PdGaO2 (palladium gallium oxide) [R-3m, No. 166] was studied in MS-B86bl, where its volume per atom equals 12 Å^3/atom.
Within PBEsol, CsBaP (cesium barium phosphide) [P4/nmm, No. 129] is found to have a volume per atom of 41 Å^3/atom.
Within HSE06, Cd2PbS2Se [Cmc21, No. 36] is found to have a volume per atom of 29 Å^3/atom.
Sc6As2PSe3 [C2/m, No. 12] was studied in PET-OMat-S (machine-learned potential), where its volume per atom equals 20 Å^3/atom.